Compound, Symmetry, Method, Remark, ΔEf [eV per atom], observed
BNbO4, I41/amd, LDA, -, -3.0, -
chalcopyrite ZnGeP2, I-42d, PBE, -, -0.2, formation enthalpy = -96.7 kJ/mol
SrTaNb2C6, Cm, PBE, -, 0.1, -
Y2Fe3CoB4, C222, MACE-MPA-0 (machine-learned potential), -, -0.5, -
Ru3Rh, Pm-3m, PBEsol+D3(BJ)-ATM, -, 0.1, -
Sn2SiGeO8, Immm, SCAN, -, -2.1, -
Y4SO5, P21212, MACE-MPA-0 (machine-learned potential), -, -3.3, -
ordered Ge0.5Si0.5O2, Cmmm, PBE, doubtful: it includes the strain energy of another functional's geometry, -2.0, -